Calculations on TiMnFe4 in F-43m with vdW-DF2 (remark: doubtful) yield a density of electronic states g(E) within roughly 0.2 eV on either side of the Fermi level of 0.874 states/eV per atom, a spin polarisation in the vicinity of the Fermi level of 17.71 % and a largest single-site spin moment (m_max) of 3.313 Bohr magnetons.

With SCAN+rVV10, we obtain for Sc5AsS4 in Immm a density of electronic states g(E) within roughly 0.2 eV on either side of the Fermi level of 0.450 states/eV per atom.

Calculations on ZrTaNb6 in Amm2 with OFR2 yield a density of electronic states g(E) within roughly 0.2 eV on either side of the Fermi level of 1.533 states/eV per atom.

With r²SCAN+D3(BJ), we obtain for Sn2TaS6 in R-3 (at the lattice parameters of VSn2S6) a density of electronic states g(E) within roughly 0.2 eV on either side of the Fermi level of 0.208 states/eV per atom.